Simulation summary

We ran PET-MAD-S 1.6 (machine-learned potential) on Au3AgIn in #156 and found that its lowest optical phonon at the zone centre (negative if imaginary) is 45.35 cm⁻¹. We ran DFT-PBE on TiPtSi2 in #26 and found that its lowest optical phonon at the zone centre (negative if imaginary) is 60.80 cm⁻¹. When Ti3SeS2 in #8 is calculated with PET-MAD-S 1.6 (machine-learned potential), the lowest optical phonon at the zone centre (negative if imaginary) is 132.5 cm⁻¹. When CsKF2 in P4/mmm is calculated with DFT-PBEsol, the lowest optical phonon at the zone centre (negative if imaginary) is 10.56 cm⁻¹. When ordered Sn0.5Ge0.5S2 in #10 is calculated with PBE+D3(BJ), the lowest optical phonon at the zone centre (negative if imaginary) is 83.30 cm⁻¹. When Ga3Al2As4Sb in #160 is calculated with PET-MAD-S 1.6 (machine-learned potential), the lowest optical phonon at the zone centre (negative if imaginary) is 43.60 cm⁻¹. When ScCu2InO4 in #12 is calculated with DFT (LDA), the lowest optical phonon at the zone centre (negative if imaginary) is 68.48 cm⁻¹. When CoAgAl in P3m1 is calculated with EAM (force field), the lowest optical phonon at the zone centre (negative if imaginary) is 89.32 cm⁻¹.